First-principles data

SOGGA predicts that the (001) facet of Au-Pd-Sn compound Au2Pd3Sn2 (C2/m, no. 12) (13.0-Å-thick slab) has a work function Φ of 4.59 eV.
hybrid DFT (HSE06) gives the (001) surface of Mn6Co5Ni (Immm) (6.0 Å film) a work function Φ of 3.95 eV.
DFT (PBEsol) gives the (100) facet of V-Pt compound VPt7 (I4/mmm, no. 139) (9.7-Å-thick slab) a work function Φ of 5.47 eV.
DFT (PBEsol) gives the (100) surface of SrMn2C2 (I4/mmm) (3.5 Å film) a work function Φ of 3.94 eV.